First-principles data

| Compound | Symmetry | Method | ΔHf [eV atom⁻¹] |
|---|---|---|---|
| CrHf₃S₈ | R3̄m | r2SCAN+rVV10 | -1.5 |
| Hf₃Zn₃O | Fd3̄m | r2SCAN+rVV10 | -1.0 |
| La₂Al₂Ge | Cmcm | r2SCAN+rVV10 | -0.7 |
| Hf₂CuGa₃ | R3̄m | r²SCAN | -0.4 |